V2Cr2Al5 [Immm] | DFT-LDA (remark: doubtful: it includes the strain energy of another functional's geometry) | enthalpy of mixing ΔH_mix from the I4/mmm end members V₄Al₅ and Cr₄Al₅: 12.22 meV atom⁻¹
VCr3Al5 [Imm2] | r²SCAN (remark: doubtful: the cell and its end members may not have kept one structure) | enthalpy of mixing ΔH_mix from the I4/mmm end members V₄Al₅ and Cr₄Al₅: -49.20 meV atom⁻¹